Relaxed structures from a DFT study of a Si dangling bond (backed by three Si) near the interface of HfO2 on Si(001)

They can include metastable forms and reference structures, such as a clean host or a free molecule. Learned potentials proposed many of the starting structures, and made any amorphous part.

A reaction's end (FH4Hf39O90Si104, net moment 1 μB), relaxed in r2SCAN:
238
Lattice="10.8885 0 0 0 10.8885 0 -0.3885 -0.5417 31.6355" pbc="T T T"
O 1.327 9.23 0.13
O 1.268 4.278 0.232
Si 7.627 8.405 0.388
Si 0.167 10.356 0.36
Si 5.366 10.745 0.426
Si 2.4 3.116 0.51
H 10.725 1.932 0.579
Si 10.879 5.227 0.627
Si 5.807 4.999 0.748
Si 2.426 8.164 0.706
Si 7.4 3.197 0.849
Si 1.023 1.419 1.483
Si 9.32 9.466 1.715
Si 6.521 1.331 1.904
Si 9.321 4.042 1.914
Si 3.958 4.107 1.94
Si 6.666 6.832 1.899
Si 3.91 9.537 1.864
Si 1.132 6.747 2.001
Si 8.024 -0.013 3.134
Si 2.51 0.032 3.156
Si 10.718 2.645 3.195
Si 5.262 8.162 3.234
Si 10.623 8.157 3.223
Si 5.199 2.677 3.311
Si 2.574 5.438 3.294
Si 8.038 5.491 3.272
Si 1.146 9.544 4.525
Si 6.661 9.528 4.541
Si 3.838 1.323 4.625
Si 9.35 1.322 4.564
Si 1.193 4.028 4.574
Si 6.624 4.086 4.577
Si 3.901 6.824 4.624
Si 9.367 6.807 4.66
Si 5.276 -0.027 5.919
Si 10.694 -0.022 5.939
Si 7.992 2.707 5.917
Si 10.744 5.413 5.947
Si 2.509 8.185 5.925
Si 2.522 2.7 5.98
Si 5.264 5.436 5.956
Si 7.978 8.174 5.955
Si 1.155 1.339 7.309
Si 6.625 1.346 7.293
Si 3.902 4.069 7.321
Si 9.358 4.061 7.281
Si 1.192 6.792 7.315
Si 6.625 6.806 7.301
Si 3.902 9.513 7.278
Si 9.344 9.514 7.322
Si 2.545 -0.015 8.631
Si 8.005 5.439 8.624
Si 5.246 8.148 8.65
Si 7.979 -0.013 8.676
Si 5.27 2.701 8.669
Si 10.702 2.712 8.66
Si 2.55 5.432 8.69
Si 10.703 8.143 8.672
Si 3.88 1.334 10.015
Si 9.353 1.36 10.021
Si 1.173 4.056 10.04
Si 6.654 4.093 9.986
Si 3.928 6.787 10.043
Si 9.347 6.767 10.031
Si 1.207 9.511 9.998
Si 6.593 9.503 10.024
Si -0.138 0.002 11.343
Si 5.22 -0.025 11.384
Si 2.536 2.688 11.4
Si 8.011 2.759 11.353
Si 5.299 5.408 11.384
Si 10.715 5.42 11.41
Si 7.937 8.1 11.366
Si 2.556 8.159 11.373
Si 6.576 1.436 12.631
Si 9.349 9.503 12.591
Si 3.932 4.042 12.731
Si 1.236 6.777 12.731
Si 1.187 1.333 12.798
Si 9.36 4.068 12.799
Si 6.618 6.738 12.812
Si 3.877 9.493 12.793
Si 7.983 0.055 13.812
Si 10.683 8.154 13.961
Si 5.266 2.703 14.136
Si 2.642 5.422 14.101
Si 5.213 8.092 14.147
Si 2.538 -0.023 14.194
Si -0.132 2.735 14.174
Si 7.992 5.377 14.209
Si 6.681 9.6 15.152
Si 9.235 1.328 15.306
Si 9.467 6.769 15.415
Si 1.118 9.424 15.429
Si 1.31 4.096 15.521
Si 3.96 1.308 15.565
Si 6.593 4.027 15.609
Si 3.919 6.732 15.645
Si 8.11 8.345 16.431
Si 10.326 -0.282 16.553
Si 5.55 -0.012 16.749
Si 0.338 5.87 16.721
Si 1.98 7.626 16.664
Si 7.677 2.297 16.795
Si 2.911 2.964 16.892
Si 5.141 5.207 17.104
O 9.179 9.489 17.192
O 6.631 1.111 17.331
O 6.972 7.649 17.32
O 4.028 4.022 17.567
O 10.59 0.429 18.014
H 8.377 2.843 17.984
O 4.998 9.888 17.954
H 2.155 8.06 18.068
O -0.011 5.416 18.231
O 2.356 2.318 18.287
O 5.734 5.756 18.53
Hf 5.972 7.995 19.031
Hf 9.232 10.226 19.298
O 7.719 8.978 19.394
Hf 0.997 1.393 19.458
O 1.671 10.288 19.529
O 3.906 7.878 19.567
Hf 3.674 9.99 19.694
O 10.578 2.835 19.779
O 8.575 6.144 19.829
O 8.09 0.894 19.868
O 4.334 1.05 19.924
O 5.978 3.007 20.011
Hf 10.113 4.854 19.969
Hf 3.948 3.157 20.201
O 10.118 8.735 20.288
Hf 6.83 4.947 20.43
O 2.486 4.546 20.478
O 5.488 9.71 20.607
O 8.505 3.771 20.652
O 6.519 7.122 20.738
O 10.49 0.37 20.774
Hf 6.253 0.876 20.76
O 4.819 5.049 21.045
O 2.092 1.96 21.064
Hf 3.341 6.605 21.128
Hf 8.387 7.843 21.155
Hf 9.212 2.001 21.375
O 0.356 5.274 21.536
Hf 0.861 9.572 21.466
O 1.526 7.639 21.567
O 2.951 10.063 21.624
O 7.62 9.902 21.869
O 7.307 1.934 22.165
O 4.065 2.864 22.236
Hf 1.666 3.803 22.278
O 4.42 7.664 22.318
O 9.146 6.345 22.396
O 6.906 4.942 22.478
O 5.249 0.452 22.632
O -0.219 2.822 22.551
Hf 3.205 0.86 22.735
Hf 5.7 9.105 22.746
O 10.188 8.732 22.833
O 3.046 5.422 22.926
Hf 0.169 6.762 22.989
Hf 5.03 4.518 23.219
O 7.425 7.965 23.229
O 1.079 -0.256 23.256
O 9.237 0.764 23.363
O 2.045 2.251 23.673
Hf 8.628 9.758 23.695
O 0.874 5.036 24.047
Hf 7.841 6.009 23.996
Hf 0.214 1.473 24.081
Hf 6.789 1.489 24.076
O 1.649 7.723 24.334
O 6.039 3.264 24.4
O 6.687 10.354 24.431
O 3.31 -0.259 24.48
O 5.728 5.999 24.494
O 4.973 8.59 24.744
O 9.943 6.655 24.819
Hf 2.632 5.981 24.939
O 3.681 4.227 25.09
O 8.562 4.424 25.183
Hf 1.672 9.573 25.25
O 0.26 2.855 25.531
O 5.125 1.346 25.553
O 8.032 1.522 25.717
O 8.892 9.614 25.68
O 0.734 0.392 25.79
Hf 10.526 4.798 25.752
O 7.655 7.036 25.826
Hf 4.798 10.282 25.885
Hf 5.679 7.254 26.087
Hf 4.384 2.981 26.422
O 1.418 5.651 26.529
O 3.668 6.823 26.484
Hf 9.412 7.763 26.55
O 0.365 8.686 26.724
Hf 7.795 3.299 26.801
O 3.069 9.483 26.772
O 5.937 4.205 26.881
O 6.246 9.196 27.027
Hf 8.025 -0.131 27.271
O 2.499 2.703 27.338
O 9.771 3.378 27.337
Hf 0.481 1.827 27.355
O 9.895 5.986 27.489
O 4.509 0.337 27.916
O 9.827 0.489 27.854
O 7.084 1.699 27.933
Hf 2.325 6.669 28.102
O 6.123 6.737 28.109
O 8.896 8.888 28.186
O 1.441 0.221 28.546
Hf -0.047 9.703 28.646
O 4.732 2.962 28.728
O 7.831 4.329 28.714
O 3.673 5.311 28.708
Hf 3.152 9.95 28.784
Hf 5.861 4.888 28.87
Hf 10.072 4.623 29.004
O 1.678 8.463 28.985
O 0.52 2.977 29.089
Hf 2.495 3.637 29.147
O 6.964 -0.427 29.154
O 1.184 5.374 29.158
Hf 6.404 8.495 29.151
Hf 5.684 1.193 29.266
O 4.432 8.499 29.265
O 7.487 7.378 30.503
O 10.212 10.118 30.486
O 4.467 0.022 30.653
O 2.796 2.455 30.728
F 7.015 2.192 30.828
O 5.41 4.803 30.804
O 9.758 5.139 30.902
H 2.717 6.914 31.22
O 6.112 9.068 31.607
